{"compound": "Nb6MnIn", "space_group": "Pm-3, no. 200", "method": "r2SCAN meta-GGA", "Poisson's ratio (Hill average)": 0.323, "longitudinal speed of sound in a polycrystal [km/s]": 5.692, "transverse speed of sound in a polycrystal [km/s]": 2.911, "elastic Debye temperature [K]": 374.5}
{"compound": "Cd2CuHgTe4", "space_group": "Pmm2", "method": "GGA-PBEsol", "energy of formation [eV/atom]": -0.19}
{"compound": "LaYO3", "space_group": "R-3, no. 148", "system": "R-3 chemical order, 56% hetero-pairs", "method": "SevenNet-l3i5+D3(BJ) (machine-learned potential)", "volume [Å³/atom]": 15.9}
{"compound": "VPtTe4", "space_group": "P2/m", "method": "rev-vdW-DF2", "volume [Å³/atom]": 25.8}